crystal; space group; method; result
tetragonal In8 Mg2 Sn1; P4/mmm, tetragonal; DFT (r2SCAN); "electrons per atom (filled shells, Sn 5p) 2.4; band centre from the Fermi level (filled shells, Sn 5p) -3.08 eV"
Ca8AgN4; I4/m; DFT (r2SCAN); "electrons per atom (filled shells, Ag 4d) 9.9; band centre from the Fermi level (filled shells, Ag 4d) -4.34 eV; electrons per atom (filled shells, N 2p) 4.9; band centre from the Fermi level (filled shells, N 2p) -2.32 eV"
Zn2Sb; C2/m; DFT (r2SCAN); "electrons per atom (filled shells, Zn 3d) 10; band centre from the Fermi level (filled shells, Zn 3d) -7.65 eV; electrons per atom (filled shells, Sb 5s) 1.9; band centre from the Fermi level (filled shells, Sb 5s) -9.27 eV; electrons per atom (filled shells, Sb 5p) 4.0; band centre from the Fermi level (filled shells, Sb 5p) -3.08 eV"
monoclinic Cr1 Ni2 Pt8; C2/m, monoclinic; DFT (r2SCAN); "electrons per atom (filled shells, Cr 3d) 4.9; band centre from the Fermi level (filled shells, Cr 3d) -2.19 eV; electrons per atom (filled shells, Ni 3d) 8.7; band centre from the Fermi level (filled shells, Ni 3d) -2.19 eV; electrons per atom (filled shells, Pt 5d) 9.0; band centre from the Fermi level (filled shells, Pt 5d) -3.59 eV"
tetragonal Ge4 La2 Mn1 Pd3; P-4m2, tetragonal; DFT (r2SCAN); "electrons per atom (filled shells, La 5d) 2.1; band centre from the Fermi level (filled shells, La 5d) -2.48 eV; electrons per atom (filled shells, La 4f) 0.2; band centre from the Fermi level (filled shells, La 4f) -1.77 eV; electrons per atom (filled shells, Mn 3d) 5.5; band centre from the Fermi level (filled shells, Mn 3d) -3.20 eV"
hexagonal La6 Rh1 Sn2; P-62m, hexagonal; DFT (r2SCAN); "electrons per atom (filled shells, Sn 5s) 1.3; band centre from the Fermi level (filled shells, Sn 5s) -6.95 eV; electrons per atom (filled shells, Sn 5p) 2.9; band centre from the Fermi level (filled shells, Sn 5p) -1.60 eV"
orthorhombic Ge1 S4 Sr3; Pmmm, orthorhombic; r2SCAN+rVV10; "electrons per atom (filled shells, Ge 4s) 1.9; band centre from the valence band top (filled shells, Ge 4s) -6.29 eV; electrons per atom (filled shells, Ge 4p) 1.7; electrons per atom (filled shells, S 3p) 5.2; band centre from the valence band top (filled shells, S 3p) -1.71 eV"
triclinic C15H17N3O3; P-1, triclinic; r2SCAN+rVV10; "electrons per atom (filled shells, C 2p) 2.7; band centre from the valence band top (filled shells, C 2p) -4.91 eV; electrons per atom (filled shells, H 1s) 0.7; band centre from the valence band top (filled shells, H 1s) -5.24 eV; electrons per atom (filled shells, O 2p) 4.3; band centre from the valence band top (filled shells, O 2p) -3.97 eV"
monoclinic C1 Co2 In2 Y2; C2/m, monoclinic; DFT (r2SCAN); "electrons per atom (filled shells, Y 4d) 2.0; band centre from the Fermi level (filled shells, Y 4d) -2.46 eV; electrons per atom (filled shells, Co 3d) 7.8; band centre from the Fermi level (filled shells, Co 3d) -2.24 eV; electrons per atom (filled shells, In 5s) 1.2; band centre from the Fermi level (filled shells, In 5s) -6.05 eV"
monoclinic I4 Na1 Y1; P2/m, monoclinic; r2SCAN+rVV10; "electrons per atom (filled shells, Y 4d) 1.8; electrons per atom (filled shells, I 5p) 5.4; band centre from the valence band top (filled shells, I 5p) -1.39 eV"
monoclinic F5 Na1 Ru1; C2/c, monoclinic; DFT (r2SCAN); "electrons per atom (filled shells, Ru 4d) 5.6; band centre from the valence band top (filled shells, Ru 4d) -3.73 eV; electrons per atom (filled shells, F 2p) 5.6; band centre from the valence band top (filled shells, F 2p) -4.50 eV"
orthorhombic F6 Np1 Tl2; Cmcm, orthorhombic; r2SCAN+U; "electrons per atom (filled shells, Tl 6s) 1.8; band centre from the valence band top (filled shells, Tl 6s) -2.63 eV; electrons per atom (filled shells, Tl 6p) 0.4; band centre from the valence band top (filled shells, Tl 6p) -3.90 eV; electrons per atom (filled shells, Np 6d) 1.2; band centre from the valence band top (filled shells, Np 6d) -4.67 eV"
tetragonal In2 Mg1 P2 Pt7; I4/mmm, tetragonal; DFT (r2SCAN); "electrons per atom (filled shells, P 3p) 3.4; band centre from the Fermi level (filled shells, P 3p) -5.04 eV"
monoclinic O6 Sr2 Ta1 Tm1; P21/c, monoclinic; DFT (r2SCAN); "electrons per atom (filled shells, Tm 5d) 1.3; band centre from the valence band top (filled shells, Tm 5d) -2.24 eV; electrons per atom (filled shells, Ta 5d) 2.4; band centre from the valence band top (filled shells, Ta 5d) -3.11 eV; electrons per atom (filled shells, O 2p) 5.1; band centre from the valence band top (filled shells, O 2p) -1.58 eV"
tetragonal Ga1 Pd2 Y5; I4/mcm, tetragonal; DFT (r2SCAN); "electrons per atom (filled shells, Ga 4p) 2.7; band centre from the Fermi level (filled shells, Ga 4p) -1.50 eV"
rhombohedral Br2 Cs1 Tl1; R-3m, rhombohedral; r2SCAN+rVV10; "electrons per atom (filled shells, Cs 5p) 6.0; band centre from the valence band top (filled shells, Cs 5p) -7.06 eV; electrons per atom (filled shells, Tl 6s) 2.0; band centre from the valence band top (filled shells, Tl 6s) -3.27 eV; electrons per atom (filled shells, Tl 6p) 0.8; electrons per atom (filled shells, Br 4p) 5.6"